Calculated properties

According to harmonic transition-state theory on optB88-vdW//rev-vdW-DF2, the reaction MoH(EtCp)* → MoH* + (EtCp)* on Mo(110) (remark: the same calculation in rev-vdW-DF2 missed its lab check on barriers; the saddle has no imaginary mode on a rigid slab) has a log10 of the forward rate constant in s⁻¹ (200 °C) of 8.1, a log10 of the forward rate constant in s⁻¹ (300 °C) of 9.0, a log10 of the forward rate constant in s⁻¹ (400 °C) of 9.6 and a log10 of the backward rate constant in s⁻¹ (300 °C, per site at unit coverages) of 10.2.
At the harmonic transition-state theory on optB88-vdW//rev-vdW-DF2 level, the reaction CH₃C(C)C(C)CH₂* + O* → CH₂C(C)C(C)CH₂* + OH* on the Ru(0001) surface (remark: the same calculation in rev-vdW-DF2 missed its lab check on barriers) shows a log10 of the forward rate constant in s⁻¹ (200 °C, per site at unit coverages) of -3.4, a log10 of the forward rate constant in s⁻¹ (300 °C, per site at unit coverages) of -0.6, a log10 of the forward rate constant in s⁻¹ (400 °C, per site at unit coverages) of 1.4 and a log10 of the backward rate constant in s⁻¹ (300 °C, per site at unit coverages) of 6.1.